r²SCAN gives SrMg$_{2}$InGa (space group I4mm, tetragonal) an atomic volume of 26.0 Å^3/atom.
r²SCAN gives CaLa$_{4}$Sn$_{15}$ (space group P4/mmm, tetragonal) an atomic volume of 27.4 Å^3/atom.
r²SCAN predicts that K$_{2}$CdSi (space group Cmcm, orthorhombic) has an atomic volume of 33.2 Å^3/atom.
r²SCAN+rVV10 predicts that AgZr$_{4}$Se$_{8}$ (space group R-3m, rhombohedral) has an atomic volume of 25.4 Å^3/atom.
r²SCAN+rVV10 gives C7H7ClCuN (space group P21/c) an atomic volume of 10.7 Å^3/atom.
r²SCAN predicts that Hf$_{3}$Zr$_{3}$CrBi$_{2}$ (space group P-62m, hexagonal) has an atomic volume of 22.4 Å^3/atom.
r²SCAN+rVV10 gives Rb$_{2}$SnI$_{2}$Br$_{4}$ (space group I4/mmm, tetragonal) an atomic volume of 36.2 Å^3/atom.
r²SCAN+rVV10 gives Cs$_{2}$NaAsBr$_{6}$ (space group Fm-3m, cubic) an atomic volume of 33.2 Å^3/atom.